Calculated properties

Crystal, Space group, Case, Method, Remark, Result
ZnRu4Ti5, P4/mmm, -, PBEsol, -, electronic DOS in a window of about ±0.2 eV centered on the Fermi energy 0.285 states/eV per atom; G_H 102.7 GPa; Young's modulus (Voigt–Reuss–Hill average) 263.7 GPa; C11 387.0 GPa; C12 117.9 GPa; C13 131.3 GPa
Mg4Co, C2/c, "(001) surface, 15.6 Å film", LDA, -, electronic DOS in a window of about ±0.2 eV centered on the Fermi energy 0.594 states/eV per atom; spin polarisation in the vicinity of the Fermi level -16.99 %; largest local spin magnetic moment μ_spin 0.904 μB
Zn5NbZr4(110) surface, P4/mmm, 4.8 Å film, r2SCAN, -, electronic DOS in a window of about ±0.2 eV centered on the Fermi energy 1.092 states/eV per atom
Ru3Ir2NiAl2, P4/mmm, "(110) surface, 9.6 Å film", MS1, -, electronic DOS in a window of about ±0.2 eV centered on the Fermi energy 0.870 states/eV per atom
Sn4CuNiCa2(010) surface, Amm2, 4.4 Å film, LDA, -, electronic DOS in a window of about ±0.2 eV centered on the Fermi energy 0.560 states/eV per atom
triclinic CuWO4, P-1, "(100) surface, 13.9 Å film", PBEsol, not the ground state, electronic DOS in a window of about ±0.2 eV centered on the Fermi energy 0.372 states/eV per atom; spin polarisation in the vicinity of the Fermi level -24.58 %; largest local spin magnetic moment μ_spin 0.511 μB
Au2La3As4, -, "(010)-cut slab, about 8 Å thick (on the ordered crystal's own axes)", PBEsol, -, electronic DOS in a window of about ±0.2 eV centered on the Fermi energy 0.312 states/eV per atom
CaIrSn, P4/nmm, "(100) surface, 6.6 Å film", PBEsol, doubtful, electronic DOS in a window of about ±0.2 eV centered on the Fermi energy 0.522 states/eV per atom
CuZrSi2, P4/nmm, -, r2SCAN, -, electronic DOS in a window of about ±0.2 eV centered on the Fermi energy 0.407 states/eV per atom
CuPdIrTi(110) surface, F-43m, 10.7 Å film, rev-vdW-DF2, -, electronic DOS in a window of about ±0.2 eV centered on the Fermi energy 0.467 states/eV per atom
AlCu3Co, I4mm, -, LDA, -, electronic DOS in a window of about ±0.2 eV centered on the Fermi energy 0.781 states/eV per atom; spin polarisation in the vicinity of the Fermi level -55.60 %; largest local spin magnetic moment μ_spin 1.440 μB
Ga3InAg3(0001) surface, P63/mmc, 9.5 Å film, PBEsol, doubtful, electronic DOS in a window of about ±0.2 eV centered on the Fermi energy 0.334 states/eV per atom
Ag4Au, -, "(001)-cut slab, about 10 Å thick ({100} on the underlying cubic axes), with Pd for the outermost Ag", LDA, -, electronic DOS in a window of about ±0.2 eV centered on the Fermi energy 0.554 states/eV per atom
OsLi2Cl6, R-3, "freestanding sheet, 2 layers", rVV10, -, electronic DOS in a window of about ±0.2 eV centered on the Fermi energy 0.668 states/eV per atom; spin polarisation in the vicinity of the Fermi level -99.99 %; largest local spin magnetic moment μ_spin 1.276 μB
AlNi2Mo(110) surface, P4/mmm, 3.8 Å film, r2SCAN, -, electronic DOS in a window of about ±0.2 eV centered on the Fermi energy 0.803 states/eV per atom
AuCo8(001) surface, I4/mmm, 7.1 Å film, HSE06, "doubtful: the cells may be in different spin or electronic states, so their differences needn't come from the stated change", electronic DOS in a window of about ±0.2 eV centered on the Fermi energy 0.199 states/eV per atom; spin polarisation in the vicinity of the Fermi level 9.66 %; largest local spin magnetic moment μ_spin 2.162 μB
GaAu2Y3Mg3(10-10) surface, P-62m, 13.1 Å film, r2SCAN, -, electronic DOS in a window of about ±0.2 eV centered on the Fermi energy 0.682 states/eV per atom
PdAuAl4, P4/mmm, "(101) surface, 6.9 Å film", PBEsol, -, electronic DOS in a window of about ±0.2 eV centered on the Fermi energy 0.576 states/eV per atom
Mo2C, Pnnm, -, BEEF-vdW, -, electronic DOS in a window of about ±0.2 eV centered on the Fermi energy 0.580 states/eV per atom
Zn6Mg6Ca(10-11) surface, P6/mmm, 12.6 Å film, HSE06, doubtful, electronic DOS in a window of about ±0.2 eV centered on the Fermi energy 0.284 states/eV per atom
Ca3Sr2Ba4, C2/m, -, vdW-DF2, -, electronic DOS in a window of about ±0.2 eV centered on the Fermi energy 1.115 states/eV per atom
AgAuZr4(110) surface, P4/mmm, 4.6 Å film, HSE06, -, electronic DOS in a window of about ±0.2 eV centered on the Fermi energy 0.948 states/eV per atom
AlCo6Fe5(001) surface, Immm, 17.9 Å film, PBEsol, -, electronic DOS in a window of about ±0.2 eV centered on the Fermi energy 0.651 states/eV per atom; spin polarisation in the vicinity of the Fermi level -42.63 %; largest local spin magnetic moment μ_spin 2.886 μB
SnIn2Ag2(100) surface, P4/mbm, 16.4 Å film, PBEsol, doubtful, electronic DOS in a window of about ±0.2 eV centered on the Fermi energy 0.370 states/eV per atom